Calculated properties

| Crystal | Symmetry | Method | Remark | Result | lab value |
|---|---|---|---|---|---|
| orthorhombic In2Ca5Sb6 | Pbam, #55 | HSE06 | - | calculated minimum direct band gap 0.63 eV; calculated band gap in the presence of spin-orbit coupling 0.54 eV; calculated lowest direct bandgap including spin-orbit interaction 0.54 eV | optical gap = 0.64 eV (Ca5Ga2As6 type, optical absorption) |
| tetragonal TiBa2Se4 | I4/mmm, #139 | HSE06 | - | calculated minimum direct band gap 0.47 eV; calculated band gap in the presence of spin-orbit coupling 0.16 eV; calculated lowest direct bandgap including spin-orbit interaction 0.33 eV | - |
| rhombohedral InMnNa2Cl6 | R3, #146 | HSE06 | - | calculated minimum direct band gap 2.59 eV | - |
| rhombohedral NpSm3Cs3S8 | R-3m, #166 | r2SCAN+rVV10 | 4f levels left out | calculated minimum direct band gap 1.59 eV | - |
| BaMo6Te3S3 | P-6 | HSE06 | - | calculated minimum direct band gap 0.16 eV; calculated band gap in the presence of spin-orbit coupling 0.11 eV; calculated lowest direct bandgap including spin-orbit interaction 0.16 eV | - |
| orthorhombic Nd2TeO6 | P212121, #19 | HSE06 | 4f levels left out | calculated minimum direct band gap 5.11 eV; calculated band gap in the presence of spin-orbit coupling 5.05 eV; calculated lowest direct bandgap including spin-orbit interaction 5.11 eV | - |
| rhombohedral Al6Ge5 | R-3c, #167 | HSE06 | - | calculated minimum direct band gap 1.12 eV; calculated band gap in the presence of spin-orbit coupling 0.78 eV | - |
| orthorhombic PbAlO4B | Pnma, #62 | HSE06 | - | calculated minimum direct band gap 4.15 eV; calculated band gap in the presence of spin-orbit coupling 3.86 eV; calculated lowest direct bandgap including spin-orbit interaction 3.91 eV | - |